Calculations on the reaction RuCpEt(CO)2 → Ru(C5H5)Et(CO)* + CO (RuCpEt(CO)2 = dicarbonyl(cyclopentadienyl)(ethyl)ruthenium) at a full inhibitor layer of acetic acid (bound by AcOH + OH* → C2H3O2* + H2O; 0.7 per nm²) on methylated amorphous SiO2 (a model of SiOCH), with 2.8 Si-CH3 and 1.4 OH per nm² (1.45 nm² cell, gas at 10 Pa) with transition-state theory on optB88-vdW//r2SCAN+rVV10 (remark: not checked against measurements; from a constrained structure, not a true saddle; one patch of a glass that a learned potential made; the slab may have a lower form; with estimated vibrations) yield a log10 of the site-normalized net reaction rate in s⁻¹ at 150 °C, with competing channels neglected of -18.6, a log10 of the site-normalized net reaction rate in s⁻¹ at 250 °C, with competing channels neglected of -15.4 and a log10 of the site-normalized net reaction rate in s⁻¹ at 350 °C, with competing channels neglected of -13.2. With transition-state theory on optB88-vdW//r2SCAN+rVV10, we obtain for the reaction O-H* + HfI4 → O-HfI3* + HI at a full inhibitor layer of butanethiol (bound by BuSH + OH* → C4H9S* + H2O; 3.3 per nm²) on a-HfO2 with a surface OH coverage of 6.7 per nm² (1.19 nm² cell, gas at 10 Pa) (remark: not checked against measurements; one patch of a glass that a learned potential made; with estimated vibrations) a log10 of the site-normalized net reaction rate in s⁻¹ at 150 °C, with competing channels neglected of -3.4, a log10 of the site-normalized net reaction rate in s⁻¹ at 250 °C, with competing channels neglected of -2.9 and a log10 of the site-normalized net reaction rate in s⁻¹ at 350 °C, with competing channels neglected of -2.7. Calculations on the reaction Ru(tmm)(CO)3 → RuC7H6O3* (in which the surface's Si-N bond parts; Ru(tmm)(CO)3 = tricarbonyl(trimethylenemethane)ruthenium) on amorphous Si3N4 surface with 4.3 F atoms and 4.3 NH groups per nm² (1.16 nm² cell, gas at 10 Pa) with transition-state theory on rev-vdW-DF2//r2SCAN+rVV10 (remark: this method missed its lab check on sticking probabilities; its edge-sharing tetrahedra may be unusually reactive; one patch of a glass that a learned potential made; the product can fall back, so it assumes a further step that takes 1 s; the slab has a lower form; with estimated vibrations) yield a log10 of the site-normalized net reaction rate in s⁻¹ at 150 °C, with competing channels neglected of -16.9, a log10 of the site-normalized net reaction rate in s⁻¹ at 250 °C, with competing channels neglected of -14.3, a log10 of the site-normalized net reaction rate in s⁻¹ at 350 °C, with competing channels neglected of -14.0 and a log10 of the site-normalized net reaction rate in s⁻¹ at 450 °C, with competing channels neglected of -13.9. Calculations on the reaction HfCl4 → HfCl3* + Cl* at a full inhibitor layer of bis(dimethylamino)dimethylsilane (bound by SiMe2(NMe2)2 → SiC6H17N2* + ½ H2; 2.0 per nm²) on bare Mo(110) (1.54 nm² cell, gas at 10 Pa) with transition-state theory on r2SCAN+rVV10 (remark: not checked against measurements; from a constrained structure, not a true saddle; the inhibitors move aside, over an unknown barrier; the top may be a constrained point on the way into the layer; with estimated vibrations) yield a log10 of the site-normalized net reaction rate in s⁻¹ at 150 °C, with competing channels neglected of -2.2, a log10 of the site-normalized net reaction rate in s⁻¹ at 250 °C, with competing channels neglected of -1.8 and a log10 of the site-normalized net reaction rate in s⁻¹ at 350 °C, with competing channels neglected of -1.4. With transition-state theory on ωB97M-V//r2SCAN+rVV10, we obtain for the reaction OH* + triazole → C2H2N3* + H2O (triazole = 1,2,4-triazole) on a-Al2O3 with a surface OH coverage of 7.2 per nm² (1.11 nm² cell, gas at 10 Pa) (remark: r2SCAN+rVV10 missed its lab check on sticking probabilities; a lower path may exist; includes a surface proton's move; one patch of a glass that a learned potential made; other bonds change too; the slab has a lower form) a log10 of the site-normalized net reaction rate in s⁻¹ at 150 °C, with competing channels neglected of -1.3, a log10 of the site-normalized net reaction rate in s⁻¹ at 250 °C, with competing channels neglected of 1.8, a log10 of the site-normalized net reaction rate in s⁻¹ at 350 °C, with competing channels neglected of 2.0 and a log10 of the site-normalized net reaction rate in s⁻¹ at 450 °C, with competing channels neglected of 1.6. With transition-state theory on rev-vdW-DF2//r2SCAN+rVV10, we obtain for the reaction [CH3S]* + MoCl5 → Cl* + [CH3S]MoCl4 at a full inhibitor layer of methanethiol (bound by MeSH → CH3S* + ½ H2; 6.2 per nm²) on clean (100)-oriented TiN surface (1.78 nm² cell, gas at 10 Pa) (remark: not checked against measurements; from a constrained structure, not a true saddle; its electronic state is in doubt; other bonds change too; the adsorbed precursor is ionized, so this holds only at about one per cell; with estimated vibrations) a log10 of the site-normalized net reaction rate in s⁻¹ at 250 °C, with competing channels neglected of -2.0, a log10 of the site-normalized net reaction rate in s⁻¹ at 400 °C, with competing channels neglected of -2.0 and a log10 of the site-normalized net reaction rate in s⁻¹ at 550 °C, with competing channels neglected of -1.9. Calculations on the reaction HfCl4 → HfCl3* + Cl* at a full inhibitor layer of aniline (bound by aniline → C6H6N* + ½ H2; 1.9 per nm²) on pristine Ru(0001) (1.57 nm² cell, gas at 10 Pa) with transition-state theory on r2SCAN+rVV10 (remark: not checked against measurements; the product can fall back, so it assumes a further step that takes 1 s; with estimated vibrations) yield a log10 of the site-normalized net reaction rate in s⁻¹ at 150 °C, with competing channels neglected of 3.1, a log10 of the site-normalized net reaction rate in s⁻¹ at 250 °C, with competing channels neglected of 2.6 and a log10 of the site-normalized net reaction rate in s⁻¹ at 350 °C, with competing channels neglected of 2.3. Calculations on the reaction HfCl4 → HfCl3* + Cl* at a full inhibitor layer of 1,2-ethanedithiol (bound by ethanedithiol → C2H4* + 2 S* + H2; 2.0 per nm²) on pristine W(110) (1.48 nm² cell, gas at 10 Pa) with transition-state theory on r2SCAN+rVV10 (remark: not checked against measurements; an unconfirmed saddle; the inhibitors move aside, over an unknown barrier; the product can fall back, so it assumes a further step that takes 1 s; with estimated vibrations) yield a log10 of the site-normalized net reaction rate in s⁻¹ at 150 °C, with competing channels neglected of -1.1, a log10 of the site-normalized net reaction rate in s⁻¹ at 250 °C, with competing channels neglected of -3.6 and a log10 of the site-normalized net reaction rate in s⁻¹ at 350 °C, with competing channels neglected of -5.2.